r2SCAN+U predicts that Sr7Mn4O15 (space group P21/c) has a mean Sr on-site force constant of 117 N/m, a mean Mn on-site force constant of 470 N/m and a mean O on-site force constant of 184 N/m.